Simulation summary

Compound, Case, Method, Remark, Result
"MoO2Cl2* on NH-precovered Mo(110), 10.7 NH nm⁻²", 1.12 nm² surface supercell, rev-vdW-DF2, "the layer rearranges into a higher form than its reference, and a lower one may exist", shortest adsorbate-surface Mo-Mo bond length 2.62 Å; minimum bond length from adsorbed-species oxygen to surface molybdenum 2.08 Å; longest Mo-Cl bond length in the adsorbate 2.42 Å; longest Mo-O bond length in the adsorbate 2.11 Å
Mo(HF)(NH)F3/β-Mo2N(001) (mixed Mo/N termination), -, rev-vdW-DF2, -, shortest adsorbate-surface Mo-Mo bond length 2.78 Å; minimum bond length from adsorbed-species fluorine to surface molybdenum 2.11 Å; minimum bond length from adsorbed-species nitrogen to surface molybdenum 2.04 Å; longest Mo-F bond length in the adsorbate 2.49 Å; F–H bond length in the adsorbate 0.95 Å; Mo–N bond length in the adsorbate 1.85 Å